Computed values

Zn2BC2 in I4/mmm | HSE06 | second-order elastic constant C33 419.7 GPa | second-order elastic constant C44 34.85 GPa | Voigt-Reuss-Hill Poisson ratio ν_VRH 0.392 | longitudinal sound velocity v_l (polycrystalline) 5.845 km s⁻¹ | polycrystalline shear wave velocity 2.463 km s⁻¹ | Debye temperature Θ_D from the average sound velocity 376.2 K
Sc3Ni2Cd intermetallic in P4/mmm | PBEsol | second-order elastic constant C33 117.0 GPa | second-order elastic constant C44 55.36 GPa | Voigt-Reuss-Hill Poisson ratio ν_VRH 0.310 | longitudinal sound velocity v_l (polycrystalline) 5.111 km s⁻¹ | polycrystalline shear wave velocity 2.683 km s⁻¹ | Debye temperature Θ_D from the average sound velocity 346.4 K
potassium silver telluride KAgTe in P-6m2 | vdW-DF3-opt2 | second-order elastic constant C33 29.10 GPa | second-order elastic constant C44 9.18 GPa | Voigt-Reuss-Hill Poisson ratio ν_VRH 0.275 | longitudinal sound velocity v_l (polycrystalline) 3.125 km s⁻¹ | polycrystalline shear wave velocity 1.740 km s⁻¹ | Debye temperature Θ_D from the average sound velocity 182.1 K
NbZrGeS6 in P3m1 | rVV10 | second-order elastic constant C33 46.19 GPa | second-order elastic constant C44 11.58 GPa | Voigt-Reuss-Hill Poisson ratio ν_VRH 0.251
SrTi2Ir3 intermetallic in P4/mmm | PBEsol | second-order elastic constant C33 276.2 GPa | second-order elastic constant C44 57.37 GPa | Voigt-Reuss-Hill Poisson ratio ν_VRH 0.299 | longitudinal sound velocity v_l (polycrystalline) 4.378 km s⁻¹ | polycrystalline shear wave velocity 2.344 km s⁻¹ | Debye temperature Θ_D from the average sound velocity 303.6 K
silver copper chloride Ag3CuCl4 in I-42m | GFN1-xTB (tight binding) | second-order elastic constant C33 51.27 GPa | second-order elastic constant C44 8.82 GPa | Voigt-Reuss-Hill Poisson ratio ν_VRH 0.433 | longitudinal sound velocity v_l (polycrystalline) 3.581 km s⁻¹ | polycrystalline shear wave velocity 1.232 km s⁻¹ | Debye temperature Θ_D from the average sound velocity 141.4 K
calcium yttrium indium oxide CaY2InO in P4/mmm | PBEsol | second-order elastic constant C33 133.1 GPa | second-order elastic constant C44 58.16 GPa | directionally averaged bare plasma frequency 3.007 eV | unscreened plasma energy in the basal plane 3.269 eV | intraband plasma frequency ω_p (E ∥ c) 2.400 eV | (ρλ)_avg over directions 23.38 10⁻¹⁶ Ω m²
Ga4P2AsSb in P-42m | PBEsol | second-order elastic constant C33 111.4 GPa | second-order elastic constant C44 53.34 GPa | Voigt-Reuss-Hill Poisson ratio ν_VRH 0.247 | Vickers hardness H_V from an empirical formula 6.500 GPa | longitudinal sound velocity v_l (polycrystalline) 5.103 km s⁻¹ | polycrystalline shear wave velocity 2.959 km s⁻¹